First-principles data

When trigonal CuSbTeSe (space group P3m1, #156) is calculated with diffusion Monte Carlo on cohesion (with LDA's fixed nodes), the cohesive energy by diffusion Monte Carlo is 2.86 eV per atom.